DFT results

At the RS-DDH level, C₂₂H₁₂S₄ (space group P1̄, #2) shows a computed smallest valence-to-conduction band gap at the same k-point of 3.094 eV.

At the HSE06 level, CdMgSeTe (space group R3m, #160) shows a computed smallest valence-to-conduction band gap at the same k-point of 1.820 eV and a direction-averaged hole mass mh (harmonic mean) of 0.314 mₑ.

According to evGW@r2SCAN, rorisite (CaFCl) (space group P4/nmm) (+2.4% biaxial strain in the (001) plane) has a computed smallest valence-to-conduction band gap at the same k-point of 10.08 eV.

At the r2SCAN+D3(BJ) level, SnPt2S3Se3 (space group P3m1) (-1.6% biaxial strain in the (0001) plane) shows a computed smallest valence-to-conduction band gap at the same k-point of 1.193 eV.

At the PBEsol level, Ba2UP2O10 (space group C2/m) (+2.25% biaxial strain in the (100) plane) shows a computed smallest valence-to-conduction band gap at the same k-point of 2.315 eV.

According to sX-LDA, a two-dimensional (2D) nanosheet of Bi₂Ge₂Se₅ (biaxial strain ε∥ = +1%) (remark: doubtful: the cell may not be fully relaxed) has a computed smallest valence-to-conduction band gap at the same k-point of 1.029 eV.

At the HSE06 level, GaLuO₃ (space group P2/m, #10) shows a computed smallest valence-to-conduction band gap at the same k-point of 3.388 eV.

At the HSE06 level, Ag₃S₄TlZr (space group P4̄3m, #215) (+1% (001) biaxial strain, out-of-plane dimension fixed) shows a computed smallest valence-to-conduction band gap at the same k-point of 3.447 eV, a direction-averaged hole mass mh (harmonic mean) of 0.828 mₑ, a strain energy per atom of 1.110 meV per atom and an average in-plane stress (tensile positive) of 0.708 GPa.